When Bi1 F6 Ga1 (R-3, no. 148) (under biaxial strain of -1% in the (11-20) plane) is calculated with r2SCAN meta-GGA, the cell volume per atom is 14.3 A^3/atom.